Computed values

compound; symmetry; case; theory; remark; ¹⁴N nuclear quadrupole coupling constant [MHz]; spin density integrated over the atom's Voronoi cell [electrons]
wurtzite GaN; P63mc; F on N's site next to a vacancy of Ga, charge 0, spin 1/2, about C1 symmetry, nucleus: N with 4 Ga at 1.94 to 1.96 Å, 2.98 Å from the atom with the most spin; r2SCAN on HSE06 geometries; -; 0.07; 0.035
2H-aluminum nitride; -; As-for-Al substitution, charge +1, spin 1/2, about Cs symmetry, nucleus: N with 1 As at 1.92 Å and 3 Al at 1.93 to 1.95 Å, 3.19 Å from the atom with the most spin; r2SCAN on HSE06 geometries; this charge is never the stable one; 2.63; 0.078
beta-silicon nitride; -; antisite Si on the N sublattice, charge 0, spin 1/2, on the N site with 3 Si at a mean 1.73 Å, about C3h symmetry, nucleus: N with 3 Si at 1.73 Å, 5.78 Å from the atom with the most spin, mean of 2 alike; r2SCAN on HSE06 geometries; this charge is never the stable one; -2.28; 0.005
disilicon dinitride oxide; No. 36; complex of a B-for-Si substitution and an interstitial H atom, charge +1, spin 1/2, about C1 symmetry, nucleus: N with 1 B at 1.64 Å and 2 Si at 1.80 to 1.82 Å, with the most spin; r2SCAN on HSE06 geometries; -; 2.77; 0.658